Within rVV10, TaMo3S4Se4 (space group P3m1) is found to have a C33 of 57.75 GPa, a C44 of 11.85 GPa and an isotropic Poisson ratio (VRH) of 0.261.